Within TASK, oxygen interstitial close to the amorphous SiO2/amorphous InGaZnO4 interface (3.0 Å into the amorphous InGaZnO4 from interface 2, bonded to 1 In + 1 O at charge +1, bonded to 3 In at charge -2) (remark: one site in one model; shallow levels aren't counted; includes a wider rearrangement of the stack; its depth differs with its charge) is found to have an equilibrium charge state for EF = E_VBM of a-InGaZnO4 of 1 e and an equilibrium charge state at EF = EC in a-InGaZnO4 of -2 e.